First-principles data

Li2NbVSe4 [P-6m2]; PBEsol; θD from elastic constants: 379.3 K
La2W [I4/mmm, tetragonal]; PBEsol; θD from elastic constants: 100.5 K